Simulation summary

Calculations on YTaAg2Cu8 (R3m) (-2% biaxial strain in the (0001) plane) with PBE yield an average volume per atom of 14.2 Å^3/atom.